First-principles data

Compound, Space group, Functional, Enthalpy of formation [eV/atom]
Bi3AsTe3Se3, P3m1, r²SCAN+D4, -0.2
strontium nickel germanide (SrNi2Ge2), I4/mmm, PBEsol, -0.5
intermetallic LiReGa2, Fm-3m, r²SCAN, 0.0
Ba2LaBiO6, C2/m, HSE06, -2.4
zirconium fluoride (Zr3F11), C2, r²SCAN, -3.9
PClF2, P2_1/m, r²SCAN, -1.9
Cd2ScSbO6, R3, HSE06, -1.9
CsHBrCl, Ima2, r²SCAN+rVV10, -1.4
LuOI, P4/nmm, r²SCAN+rVV10, -3.0
Mo3O9·H2O, Cm, r²SCAN+rVV10, -1.9
LaZnAsTe, R3m, r²SCAN+rVV10, -1.0
GeP2Br2, P2_1, r²SCAN+rVV10, -0.3
Sr3GaN3, P63/m, HSE06, -0.6
Cs2TiI6, Fm-3m, r²SCAN+rVV10, -1.3
ilmenite-type manganese metagermanate, -, r²SCAN+U, -2.0
strontium gallium oxide (SrGa4O7), C2/c, r²SCAN, -2.3